Calculated properties

Formula	Case	Functional	Remark	Result
B–O bond scission by H3PO4(aq) in the B(OH)2-OSi(OH)3 cluster model of borosilicate glass	6 extra explicit H2O, [etchant] = 1 M, associative pathway	ωB97M-V/C-PCM//B3LYP-D4	this method missed its lab check; the change with temperature is unreliable	log10 of the Eyring rate constant per bond (s⁻¹) at 80 °C and 1 M etchant 2.7; log10 of the Eyring rate constant per bond (s⁻¹) at 160 °C and 1 M etchant 2.6
the aqueous cleavage of the W-N bond of WO2(OH)-NHWO2OH (a cluster model of the oxidised surface of a nitride of W) by H2O2 (keeping its O-O bond)	3 further explicit waters, etchant at 1 mol/L, a path on which the metal first binds the new group	ωB97M-V/C-PCM//B3LYP-D4	this method missed its lab check; the change with temperature is unreliable; the metal has fewer neighbors than in many solids, so may react far more easily than its film; the metal may hold too few waters; ωB97M-V's barriers on metals are below measured ones; forms with a further bridge, which can be much lower, were left out	log10 of the Eyring rate constant per bond (s⁻¹) at 80 °C and 1 M etchant 7.6
aqueous cleavage of the Si-O bond of Si(OH)3-OC2H5 (a cluster model of deposited SiO2) by HF	3 extra explicit H2O, [etchant] = 1 M, associative pathway	r2SCAN-D4/SMD//B3LYP-D4	this method missed its lab check; the change with temperature is unreliable	log10 of the Eyring rate constant per bond (s⁻¹) at 80 °C and 1 M etchant 2.6
aqueous cleavage of the Si-O bond of Si(CH=CH2)(CH3)2-OSiH3 (a cluster model of a silylated oxide or low-k film) by water (helped by H3PO4)	3 extra explicit H2O, [etchant] = 1 M, associative pathway	LC-ωPBE-D3(BJ)/SMD//B3LYP-D4	this method missed its lab check; the change with temperature is unreliable	log10 of the Eyring rate constant per bond (s⁻¹) at 80 °C and 1 M etchant -3.7; log10 of the Eyring rate constant per bond (s⁻¹) at 160 °C and 1 M etchant -2.5
aqueous-phase oxidation of Si(OH)F2-GeH3 (a cluster representing SiGe) at the Si-Ge bond by the HO2⁻ ion	with 3 extra water molecules treated explicitly, 1 mol L⁻¹ etchant, oxidation via a multistep mechanism	r2SCAN-D4/SMD//B3LYP-D4	this method missed its lab check; the change with temperature is unreliable; another of the molecules may react from a side branch more easily; rough, as its top isn't a saddle; ωB97M-V's barriers for Ge and SiGe are far above those from measured etch rates	log10 of the Eyring rate constant per bond (s⁻¹) at 80 °C and 1 M etchant 6.4
neutral Si–Ge bond hydrolysis in SiH2(GeH3)–GeH3 (SiGe cluster model) in water	without additional explicit water molecules, etchant 1 mol L⁻¹, direct path (no adduct)	LC-ωPBE-D3(BJ)/SMD//B3LYP-D4	this method missed its lab check; the change with temperature is unreliable; ωB97M-V's barriers for Ge and SiGe are far above those from measured etch rates	log10 of the Eyring rate constant per bond (s⁻¹) in pure water at 80 °C -14.5; log10 of the Eyring rate constant per bond (s⁻¹) in pure water at 160 °C -10.2
the aqueous cleavage of the Si-Si bond of SiH2(SiH3)-SiH3 (a cluster model of silicon) by OH⁻	no further explicit waters, etchant at 1 mol/L, associative path	DLPNO-CCSD(T)/CBS//B3LYP-D4 plus ωB97M-V/SMD solvation	this method missed its lab check; the change with temperature is unreliable; with so few waters the barrier may be far off	log10 of the Eyring rate constant per bond (s⁻¹) at 80 °C and 1 M etchant 7.4
reaction SiF3-OHf(OH)3 + H2O assisted by H3PO4 (aqueous Si–O cleavage, Hf silicate cluster model)	3 extra explicit H2O, [etchant] = 1 M, associative pathway	PBE0-D3(BJ)/SMD//B3LYP-D4	this method missed its lab check; the change with temperature is unreliable; the metal has fewer neighbors than in many solids, so may react far more easily than its film; the metal may hold too few waters; forms with a further bridge, which can be much lower, were left out	log10 of the Eyring rate constant per bond (s⁻¹) at 80 °C and 1 M etchant 4.4; log10 of the Eyring rate constant per bond (s⁻¹) at 160 °C and 1 M etchant 5.8
Si–N bond-breaking reaction between H3PO4 and Si(OH)3-NHSiH3 (silicon nitride in the cluster approximation) under aqueous conditions	no further explicit waters, etchant at 1 mol/L, associative path	DLPNO-CCSD(T)/CBS//B3LYP-D4 plus ωB97M-V/SMD solvation	this method missed its lab check; the change with temperature is unreliable; ωB97M-V's Si-N barriers are far below those from measured etch rates	log10 of the Eyring rate constant per bond (s⁻¹) at 80 °C and 1 M etchant 6.2; log10 of the Eyring rate constant per bond (s⁻¹) at 160 °C and 1 M etchant 5.7
aqueous Sn-O scission with HF2⁻ as the etching species (Sn(OH)3-OSn(OH)3 cluster for SnO2)	3 added explicit waters, c(etchant) = 1 mol/L, via initial addition of the new group to the metal	r2SCAN-D4/SMD//B3LYP-D4	this method missed its lab check; the change with temperature is unreliable; the metal has fewer neighbors than in many solids, so may react far more easily than its film; the metal may hold too few waters; ωB97M-V's barriers on metals are below measured ones; forms with a further bridge, which can be much lower, were left out	log10 of the Eyring rate constant per bond (s⁻¹) at 80 °C and 1 M etchant 4.5
HF-induced splitting of Sn(OH)F2-OSn(OH)3 (SnO2 model cluster) at its Sn–O bond under aqueous conditions	3 added explicit waters, c(etchant) = 1 mol/L, via initial addition of the new group to the metal	ωB97M-V/C-PCM//B3LYP-D4	this method missed its lab check; the change with temperature is unreliable; the metal has fewer neighbors than in many solids, so may react far more easily than its film; the metal may hold too few waters; ωB97M-V's barriers on metals are below measured ones; forms with a further bridge, which can be much lower, were left out	log10 of the Eyring rate constant per bond (s⁻¹) at 80 °C and 1 M etchant 2.7
H3O⁺-mediated Si–C bond hydrolysis in Si(OH)3–CH3 (low-k SiCOH cluster model) in aqueous solution	1 further explicit water, etchant at 1 mol/L, dissociative path	LC-ωPBE-D3(BJ)/SMD//B3LYP-D4	this method missed its lab check; the change with temperature is unreliable; with so few waters the barrier may be far off	log10 of the Eyring rate constant per bond (s⁻¹) at 80 °C and 1 M etchant -12.1; log10 of the Eyring rate constant per bond (s⁻¹) at 160 °C and 1 M etchant -8.8
neutral Ti–O bond hydrolysis in Ti(OH)3–OTi(OH)3 (TiO2 cluster model) in water	1 M etchant, no further explicit water, hydrolysis	ωB97M-V/C-PCM//B3LYP-D4	this method missed its lab check; the change with temperature is unreliable; the metal has fewer neighbors than in many solids, so may react far more easily than its film; the metal may hold too few waters; ωB97M-V's barriers on metals are below measured ones; forms with a further bridge, which can be much lower, were left out	log10 of the Eyring rate constant per bond (s⁻¹) in pure water at 80 °C 5.4; log10 of the Eyring rate constant per bond (s⁻¹) in pure water at 160 °C 5.9
the aqueous cleavage of the B-O bond of B(OH)F-OSi(OH)3 (a cluster model of borosilicate glass) by HF2⁻ with NH4⁺	3 further explicit waters, etchant at 1 mol/L, its parts already together, associative path	ωB97M-V/C-PCM//B3LYP-D4	this method missed its lab check; the change with temperature is unreliable; rough, as its top isn't a saddle	log₁₀(k_TST/s⁻¹) per bond (80 °C, [preassociated etchant] = 1 M) 5.4
MoO2(OH)-NHMoO2OH + H2O2 reaction (aq, Mo–N cleavage, O–O retained, cluster model of oxidized Mo nitride surface)	3 added explicit waters, c(etchant) = 1 mol/L, via initial addition of the new group to the metal	PBE0-D3(BJ)/SMD//B3LYP-D4	this method missed its lab check; the change with temperature is unreliable; the metal has fewer neighbors than in many solids, so may react far more easily than its film; the metal may hold too few waters; ωB97M-V's barriers on metals are below measured ones; forms with a further bridge, which can be much lower, were left out	log10 of the Eyring rate constant per bond (s⁻¹) at 80 °C and 1 M etchant 9.9
the aqueous oxidation of the Ge-Ge bond of GeH(GeH3)2-GeH3 (a cluster model of germanium) by ClO⁻	3 further explicit waters, etchant at 1 mol/L, one-step oxidation	ωB97M-V/C-PCM//B3LYP-D4	this method missed its lab check; the change with temperature is unreliable; only the oxidant's O transfer was searched, and its Cl transfer may be much faster; ωB97M-V's barriers for Ge and SiGe are far above those from measured etch rates	log10 of the Eyring rate constant per bond (s⁻¹) at 80 °C and 1 M etchant -6.2
aqueous-phase OH⁻ attack cleaving the Ti–N linkage of the TiF3-NHTi(OH)3 cluster representing an oxidized titanium nitride surface	extra explicit H2O: 3, etchant: 1 mol/L, reaction type: hydrolysis	PBE0-D3(BJ)/SMD//B3LYP-D4	this method missed its lab check; the change with temperature is unreliable; rough, as its top isn't a saddle; the metal has fewer neighbors than in many solids, so may react far more easily than its film; the metal may hold too few waters; ωB97M-V's barriers on metals are below measured ones; forms with a further bridge, which can be much lower, were left out	log10 of the Eyring rate constant per bond (s⁻¹) at 80 °C and 1 M etchant 10.2
reaction of NbO(OH)2–ONbO(OH)2 (model compound for Nb2O5) with HF and the H3O⁺ ion that cleaves the Nb–O linkage in water	3 more waters included explicitly, 1 mol dm⁻³ etchant with its components already associated, metal first takes up the new ligand	r2SCAN-D4/SMD//B3LYP-D4	this method missed its lab check; the change with temperature is unreliable; the metal has fewer neighbors than in many solids, so may react far more easily than its film; the metal may hold too few waters; ωB97M-V's barriers on metals are below measured ones; forms with a further bridge, which can be much lower, were left out	log₁₀(k_TST/s⁻¹) per bond (80 °C, [preassociated etchant] = 1 M) 7.1
aqueous-phase reaction of OH⁻ with SiF3-SiH2SiH3 (Si cluster model) that breaks the Si-Si bond	3 extra explicit H2O, [etchant] = 1 M, associative pathway	r2SCAN-D4/SMD//B3LYP-D4	this method missed its lab check; the change with temperature is unreliable	log10 of the Eyring rate constant per bond (s⁻¹) at 80 °C and 1 M etchant 4.0
low-k OSG Si-O scission by HF2⁻(aq) with NH4⁺(aq) (cluster model Si(CH3)(OH)2-OSi(OH)3)	reactants plus 3 explicit H2O, preformed etchant complex conc. 1 M, associative mechanism	ωB97M-V/C-PCM//B3LYP-D4	this method missed its lab check; the change with temperature is unreliable	log₁₀(k_TST/s⁻¹) per bond (80 °C, [preassociated etchant] = 1 M) 1.9
cleavage of the Si–N bond in the silicon nitride model cluster Si(NH2)(OH)2-NHSiH3 by aqueous HF2⁻ in the presence of NH4⁺	reactants plus 3 explicit H2O, preformed etchant complex conc. 1 M, associative mechanism	LC-ωPBE-D3(BJ)/SMD//B3LYP-D4	this method missed its lab check; the change with temperature is unreliable; probably overstates the barrier, as another protonated group would leave first; ωB97M-V's Si-N barriers are far below those from measured etch rates	log₁₀(k_TST/s⁻¹) per bond (80 °C, [preassociated etchant] = 1 M) 6.0
HF2⁻ etching of the Si-H bond of the SiH(CH3)2-H cluster (model for H-rich SiC or SiCO) in water	adduct-free direct pathway, 1 M etchant, 3 added explicit waters	PBE0-D3(BJ)/SMD//B3LYP-D4	this method missed its lab check; the change with temperature is unreliable	log10 of the Eyring rate constant per bond (s⁻¹) at 80 °C and 1 M etchant -1.1
the aqueous cleavage of the Si-Br bond of Si(SiH3)3-Br (a cluster model of silicon after a halogen's etch) by OH⁻	3 further explicit waters, etchant at 1 mol/L, direct path with no adduct	ωB97M-V/C-PCM//B3LYP-D4	this method missed its lab check; the change with temperature is unreliable; rough, as its top isn't a saddle	log10 of the Eyring rate constant per bond (s⁻¹) at 80 °C and 1 M etchant 6.0
Ge(GeH3)(SiH3)(OH)-GeH3 as a SiGe cluster model, Ge-Ge bond oxidized by CH3CO3H(aq)	oxidation in a single elementary step, 1 molar etchant, 3 more waters included explicitly	PBE0-D3(BJ)/SMD//B3LYP-D4	this method missed its lab check; the change with temperature is unreliable; ωB97M-V's barriers for Ge and SiGe are far above those from measured etch rates	log10 of the Eyring rate constant per bond (s⁻¹) at 80 °C and 1 M etchant -4.6
the aqueous cleavage of the In-N bond of In(NH2)2(NH3)-NHIn(NH2)2(NH3) (a cluster model of InN) by F⁻	3 further explicit waters, etchant at 1 mol/L, a path on which the metal first binds the new group	r2SCAN-D4/SMD//B3LYP-D4	this method missed its lab check; the change with temperature is unreliable; the metal has fewer neighbors than in many solids, so may react far more easily than its film; the metal may hold too few waters; ωB97M-V's barriers on metals are below measured ones; forms with a further bridge, which can be much lower, were left out	log10 of the Eyring rate constant per bond (s⁻¹) at 80 °C and 1 M etchant 6.6
aqueous-phase Si–N bond cleavage by H2O in the silicon nitride model cluster SiF3-N(SiH3)2	no further explicit waters, etchant at 1 mol/L, associative path	r2SCAN-D4/SMD//B3LYP-D4	this method missed its lab check; the change with temperature is unreliable; ωB97M-V's Si-N barriers are far below those from measured etch rates	log10 of the Eyring rate constant per bond (s⁻¹) in pure water at 80 °C -3.2; log10 of the Eyring rate constant per bond (s⁻¹) in pure water at 160 °C -1.2
aqueous oxidation of the Si-H bond of Si(OSiH3)2(SiH3)-H (a cluster model of silicon's native oxide) by peracetic acid with HF	3 extra explicit H2O, preassociated etchant at 1 mol/L, multistep oxidation	PBE0-D3(BJ)/SMD//B3LYP-D4	this method missed its lab check; the change with temperature is unreliable	log₁₀(k_TST/s⁻¹) per bond (80 °C, [preassociated etchant] = 1 M) -1.9
the aqueous cleavage of the Si-O bond of SiF3-OSiH3 (a cluster model of SiO2) by HF2⁻	2 further explicit waters, etchant at 1 mol/L, associative path	PBE0-D3(BJ)/SMD//B3LYP-D4	this method missed its lab check; the change with temperature is unreliable; rough, as its top isn't a saddle	log10 of the Eyring rate constant per bond (s⁻¹) at 80 °C and 1 M etchant 7.0
Si–Ge bond oxidation in SiH(OH)2-GeH3 (SiGe cluster model) by aqueous H2SO5	3 extra explicit H2O, preassociated etchant at 1 mol/L, multistep oxidation	PBE0-D3(BJ)/SMD//B3LYP-D4	this method missed its lab check; the change with temperature is unreliable; ωB97M-V's barriers for Ge and SiGe are far above those from measured etch rates	log₁₀(k_TST/s⁻¹) per bond (80 °C, [preassociated etchant] = 1 M) 2.3; log₁₀(k_TST/s⁻¹) per bond (130 °C, [preassociated etchant] = 1 M) 2.6
the aqueous cleavage of the Si-O bond of Si(OSiH3)F2-OSiH3 (a cluster model of SiO2) by HF2⁻	1 further explicit water, etchant at 1 mol/L, associative path	LC-ωPBE-D3(BJ)/SMD//B3LYP-D4	this method missed its lab check; the change with temperature is unreliable; with so few waters the barrier may be far off	log10 of the Eyring rate constant per bond (s⁻¹) at 80 °C and 1 M etchant 4.2
reaction of SiHF2-SiH3 with H2O2/NH3 in water (Si-Si bond oxidation, silicon cluster model)	3 extra explicit H2O, preassociated etchant at 1 mol/L, multistep oxidation	LC-ωPBE-D3(BJ)/SMD//B3LYP-D4	this method missed its lab check; the change with temperature is unreliable	log₁₀(k_TST/s⁻¹) per bond (80 °C, [preassociated etchant] = 1 M) 5.7
the aqueous cleavage of the Ge-O bond of GeH2(GeH3)-OH (a cluster model of germanium) by F⁻	3 further explicit waters, etchant at 1 mol/L, associative path	r2SCAN-D4/SMD//B3LYP-D4	this method missed its lab check; rough, as its top isn't a saddle	log10 of the Eyring rate constant per bond (s⁻¹) at 25 °C and 1 M etchant -1.0